Crystal & Space group & Case & Method & Result \\
\hline
orthorhombic CuPdMg3 & Cmcm & neutral copper antisite on the magnesium site (site 2 of 3), 30-atom host supercell & OFR2 & density of states within about 0.4 eV of the Fermi energy 0.340 states/eV per atom \\
Nb2V3W3 & Cmmm & - & HISS & density of states within about 0.4 eV of the Fermi energy 0.759 states/eV per atom; Voigt–Reuss–Hill shear modulus 37.67 GPa; VRH Young's modulus 107.3 GPa; ΔH_mix relative to V5W3 (Cmmm) and Nb5W3 (Cmmm) 48.41 meV atom⁻¹; Poisson's ratio (Voigt–Reuss–Hill average) 0.424; polycrystalline longitudinal elastic wave velocity vl 4.858 km/s \\
Sr3Ti2AlO9 & P-3m1 & neutral O vacancy (next to 1 Al and 1 Ti), 45-atom cell & HSE06 & density of states within about 0.4 eV of the Fermi energy 0.204 states/eV per atom \\
tetragonal Pd4La2Ge3As & P4mm & neutral missing lanthanum atom (next to 8 Ge and 8 Pd), 30-atom host supercell & r²SCAN & density of states within about 0.4 eV of the Fermi energy 0.519 states/eV per atom \\
cubic In2La6CO & Fm-3m & chlorine on the carbon site, site fraction 1/4 & mBEEF & density of states within about 0.4 eV of the Fermi energy 0.576 states/eV per atom \\
Ge3Si2C & P3m1 & neutral Ge-on-C antisite, 54-atom cell & LDA & density of states within about 0.4 eV of the Fermi energy 0.121 states/eV per atom \\
monoclinic Zr4Sc & C2/m & - & LDA & density of states within about 0.4 eV of the Fermi energy 1.489 states/eV per atom \\
monoclinic ordered SrPdSi1.5Ge1.5 & C2 & - & MS-PBEl & density of states within about 0.4 eV of the Fermi energy 0.335 states/eV per atom \\